Within rev-vdW-DF2, HCl(ads) → Cl(ads) + H(ads) on Mo(110) at 5.3 nm⁻² C precoverage (in-plane cell area 1.12 nm²) (remark: this method missed its lab check on clean surfaces' barriers; an adsorbed state may be short-lived; the layer has a lower arrangement that the search missed; the saddle is mainly another motion than the bond's breaking) is found to have an intrinsic activation energy of the surface step, from the adsorbed reactant of 0.05 eV.